ωB97M-V/SMD//B3LYP-D4 with 12 explicit outer waters plus a DLPNO-CCSD(T) correction found without them gives the substitution of H2NSO3⁻ for H2O in aqueous [In(H2O)6]³⁺ to form [In(H2NSO3)(H2O)5]²⁺ (ligand, in any protonation state: sulfamate) (remark: the same calculation in ωB97M-V/SMD missed its lab check; the method's mean absolute error on like measurements is 2.3 log units) a log10 of the stability constant at 25 °C of 0.2. LC-ωPBE-D3(BJ)/SMD//B3LYP-D4 with no outer waters predicts that the aqueous equilibrium [Ni(H2O)6]²⁺ + C2H2N3⁻ ⇌ [Ni(C2H2N3)(H2O)5]⁺ + H2O (ligand, in any protonation state: 1,2,3-triazole) (remark: the same calculation in ωB97M-V/SMD missed its lab check; the method's mean absolute error on like measurements is 8.8 log units) has a log10 of the stability constant at 25 °C of 12.3. PBE0-D3(BJ)/SMD//B3LYP-D4 with 12 explicit outer waters predicts that the aqueous equilibrium [LaF4(H2O)3]⁻ + F⁻ ⇌ [LaF5(H2O)]²⁻ + 2 H2O (remark: the same calculation in ωB97M-V/SMD missed its lab check; the method's mean absolute error on like measurements is 2.2 log units) has a log10 of the stability constant at 25 °C of -3.3. ωB97M-V/SMD//B3LYP-D4 with 12 explicit outer waters predicts that the reaction [Cu(H2O)6]²⁺ + H2PO2⁻ ⇌ [Cu(H2PO2)(H2O)5]⁺ + H2O in aqueous solution (ligand, in any protonation state: hypophosphite) (remark: this method missed its lab check; the method's mean absolute error on like measurements is 1.8 log units) has a log10 of the stability constant at 25 °C of 3.0 and a standard-state reaction Gibbs free energy (25 °C) of -17.1 kJ mol⁻¹.